Calculated properties

Compound & Space group & System & Theory & Remark & Result \\
\hline
tetragonal scheelite BiVO4 & - & In_V, sublattice concentration 1/4 & r2SCAN+D3(BJ)-ATM & doubtful & computed maximum gap around the Fermi energy 1.140 eV \\
TlNbOBr4 & C2 & - & HSEsol & - & effective mass of electrons 0.84 m0 \\
Ga3Al2P4Sb & Imm2 & - & HSE06 hybrid DFT & - & effective mass of electrons 0.22 m0 \\
HfTeSe4 & P2/m & freestanding sheet, 1L nanosheet & rVV10 & - & energy of cleavage 0.38 J/m^2 \\
V6CrOs3Ru2 & Immm & - & PBEsol+DMFT & - & largest screened d-shell local moment in the paramagnetic phase 0.231 μ_B; largest equal-time local magnetic moment of any d shell 1.889 μ_B; m*/m_band 1.250 \\
PdAuSnSb & - & (11-20) surface slab, ≈8 Å thick, Sn → Si substitution at the outermost Sn sites & DFT (PBEsol) & - & density of electronic states g(E) within roughly 0.2 eV on either side of the Fermi level 0.380 states/eV per atom \\
benitoite-type BaSi4O9 & - & Ir_Si (4-fold site), sublattice concentration 1/8 & Hartree-Fock & - & total magnetic moment per cell 1 μ_B; maximum site-projected spin moment 0.749 μ_B \\
CsRhSe2 & R-3m & - & DFT (PBEsol) & doubtful & effective mass of electrons 0.27 m0 \\